r²SCAN+D3(BJ) predicts that zirconium niobium telluride (Zr2NbTe2) in I4/mmm (remark: without LO-TO splitting) has a highest phonon wavenumber at q = 0 (without LO–TO splitting) of 231 cm-1. DFT (r2SCAN) gives RhBaO6I in P312 (+2.25% shear strain between [11-20] and [0001]) (remark: without LO-TO splitting) a highest phonon wavenumber at q = 0 (without LO–TO splitting) of 668 cm-1. DFT (PBEsol) predicts that GaSrB2O6 in R-3 (remark: without LO-TO splitting) has a highest phonon wavenumber at q = 0 (without LO–TO splitting) of 1223 cm-1. DFT (r2SCAN) predicts that hafnium zirconium ruthenium antimonide (HfZrRu2Sb2) in P-4m2 (+2.4% uniaxial strain along [110], other dimensions held) (remark: without LO-TO splitting) has a highest phonon wavenumber at q = 0 (without LO–TO splitting) of 197 cm-1. PET-OMat-S (machine-learned potential) gives TiNbGaAl in Pmmm (+2% biaxial strain in the (100) plane) (remark: without LO-TO splitting) a highest phonon wavenumber at q = 0 (without LO–TO splitting) of 315 cm-1. optB88-vdW predicts that Zr2Rh2AsP in P-4m2 (remark: without LO-TO splitting) has a highest phonon wavenumber at q = 0 (without LO–TO splitting) of 267 cm-1. DFT (PBEsol) gives MgRh2In in Fm-3m (remark: without LO-TO splitting) a highest phonon wavenumber at q = 0 (without LO–TO splitting) of 287 cm-1. SevenNet-l3i5 (machine-learned potential) predicts that TiWSi3C5 in P3m1 (-2.4% uniaxial strain along [11-20]) (remark: without LO-TO splitting) has a highest phonon wavenumber at q = 0 (without LO–TO splitting) of 824 cm-1. r²SCAN+D3(BJ) gives AlSiS3 in P-31m (remark: without LO-TO splitting) a highest phonon wavenumber at q = 0 (without LO–TO splitting) of 625 cm-1. PET-OMat-S (machine-learned potential) predicts that ScCo4Zn in F-43m (+4.5% uniaxial strain along [111], other dimensions held) (remark: without LO-TO splitting) has a highest phonon wavenumber at q = 0 (without LO–TO splitting) of 316 cm-1. DFT (PBEsol) gives strontium calcium selenide (Sr3CaSe8) in P2 (+1.6% uniaxial strain along [001]) (remark: without LO-TO splitting) a highest phonon wavenumber at q = 0 (without LO–TO splitting) of 232 cm-1. rigid-ion Morse (force field) gives barium strontium oxide (BaSr3O4) in Pm-3m (+2% biaxial strain in the (001) plane, other dimensions held) (remark: without LO-TO splitting) a highest phonon wavenumber at q = 0 (without LO–TO splitting) of 439 cm-1. r²SCAN+rVV10 predicts that carbon (C) in R-3m (+2.4% shear strain between [1-100] and [0001]) (remark: doubtful: the k-mesh, or the interpolation on it, may be too coarse; without LO-TO splitting) has a highest phonon wavenumber at q = 0 (without LO–TO splitting) of 1613 cm-1. Measurements on unstrained C (diamond, Fd-3m) find a highest zone-centre phonon of 1332 cm⁻¹ (single crystal, Raman). DFT-LDA gives ScNi in Pm-3m (remark: without LO-TO splitting) a highest phonon wavenumber at q = 0 (without LO–TO splitting) of 203 cm-1. HISS gives ramsdellite titanium(IV) oxide (remark: without LO-TO splitting) a highest phonon wavenumber at q = 0 (without LO–TO splitting) of 898 cm-1. When TiO2 (rutile, P42/mnm) is measured, the highest zone-centre phonon is 24.78 THz (B2g mode, Raman scattering). PET-MAD-S 1.6 (machine-learned potential) gives intermetallic MgZr2Ta in Cmmm (remark: without LO-TO splitting) a highest phonon wavenumber at q = 0 (without LO–TO splitting) of 220 cm-1. MACE-MPA-0 (machine-learned potential) predicts that La3Y3In3Mg2Al in Imm2 (remark: without LO-TO splitting) has a highest phonon wavenumber at q = 0 (without LO–TO splitting) of 201 cm-1. DFT (r2SCAN) predicts that intermetallic Ir2PdLi3 in Cmmm (on the lattice of Ir2PdZn3) (remark: without LO-TO splitting) has a highest phonon wavenumber at q = 0 (without LO–TO splitting) of 489 cm-1. PET-MAD-S 1.6 (machine-learned potential) predicts that Cu2Cs2Cl2IBr in Amm2 (+4.5% uniaxial strain along [001]) (remark: without LO-TO splitting) has a highest phonon wavenumber at q = 0 (without LO–TO splitting) of 244 cm-1. DFT (r2SCAN) gives intermetallic NiAu2CuSn2 in Immm (at 16 GPa) (remark: without LO-TO splitting) a highest phonon wavenumber at q = 0 (without LO–TO splitting) of 233 cm-1. DFT (PBEsol) predicts that intermetallic Hf2ZrPb3 in Cmmm (remark: without LO-TO splitting) has a highest phonon wavenumber at q = 0 (without LO–TO splitting) of 197 cm-1. hybrid DFT (HSE06) predicts that Rb2CsKAg4S4 in C2/m (remark: without LO-TO splitting) has a highest phonon wavenumber at q = 0 (without LO–TO splitting) of 269 cm-1. MACE-MPA-0 (machine-learned potential) predicts that ScAsTe in P4/nmm (remark: without LO-TO splitting) has a highest phonon wavenumber at q = 0 (without LO–TO splitting) of 210 cm-1. DFT (r2SCAN) gives In7P3As4 in R3m (remark: without LO-TO splitting) a highest phonon wavenumber at q = 0 (without LO–TO splitting) of 326 cm-1.